Calculated properties

Crystal	Symmetry	Method	Net moment [μB/atom]
V3Fe9Al2Si2	P4mm	GGA-PBE	0.30